Computed values

When Ti5Ni6Zn (space group Immm) is calculated with r2SCAN meta-GGA, the unscreened Drude plasma energy is 3.16 eV, the lowest principal unscreened plasma frequency is 2.68 eV, the ħω of the lowest plasmon is 14.79 eV, the opaque-surface solar absorptance α_sol is 45 %, the visible light transmittance of a 10 nm film is 26 % and the width of the hyperbolic frequency range is 0.00 eV. We ran r2SCAN meta-GGA on AlAu₂Mg (space group No. 194) and found that its nearest-neighbour bond length d(Au–Al) is 2.63 Å and its nearest-neighbour bond length d(Mg–Au) is 2.89 Å.